{"formula": "tantalum monocarbide", "sg": "P3m1", "case": "P = 6 GPa", "xc": "PBEsol", "DOS within ~0.4 eV of E_F [states/eV per atom]": 0.397}
{"formula": "GaAlN2", "sg": "P3m1", "case": "+6.75% shear strain between [11-20] and [1-100]", "xc": "PBE0@PBE", "calculated E_g (direct) [eV]": 4.781}